First-principles data

Calculations on ferroelectric LiTaO<sub>3</sub> with r2SCAN meta-GGA yield a calculated electronic band gap of 4.3 eV. In the lab, LiTaO3 (R3c) shows a band gap of 4.8 eV.
With DFT (PBE), we obtain for monoclinic HfZrTi<sub>2</sub>S<sub>8</sub> (Pm, monoclinic) an enthalpy of formation of -1.3 eV/atom.
Calculations on cubic Mn<sub>3</sub>Ga (Fm-3m, cubic) ((001) biaxial strain, ε<sub>∥</sub> = +1%, ε<sub>⊥</sub> = 0) with DFT (PBE) (remark: not the ground state) yield a net magnetization of 1.0 Bohr magnetons per atom. Experimentally, Mn3Ga (cubic D0_3, Fm-3m) has a saturation moment per atom of 0.133 μB (film, 300 K, on V-buffered MgO, possible atomic disorder).
With DFT-LDA, we obtain for rhombohedral GeSi<sub>2</sub>N<sub>4</sub> (R3m, rhombohedral) a hole effective mass m<sub>h</sub>* harmonically averaged over directions of 0.869 m0.